| Formula | System | Method | Remark | ¹¹⁵In Fermi contact hyperfine coupling [MHz] | Weakest principal hyperfine coupling to the indium-115 nucleus [MHz] | ¹¹⁵In hyperfine coupling tensor principal component (intermediate in magnitude) [MHz] | ¹¹⁵In HFCC (largest-magnitude principal component) [MHz] |
|---|---|---|---|---|---|---|---|
| amorphous-phase InGaZnO4 | In atom (neighbours O at 2.03, 2.13, 2.15, 2.15 and 2.17 Å; nearest metal Ga at 2.93 Å; 2.33 Å from the defect) at an O vacancy (charge +1; the missing O was bonded to 3 In and 1 Ga; nearest metals In at 2.1 Å, In at 2.2 Å, In at 2.3 Å, Ga at 2.3 Å and Ga at 3.3 Å) | r²SCAN | not checked against measurements; a learned potential made the glass; it may ionize in a larger cell; this method's Ga and In couplings were 30 to 70% too small in two measured radicals; the isotropic part lacks core polarization; this form is never the stable one in HSE06 | 255 | 247 | 248 | 268 |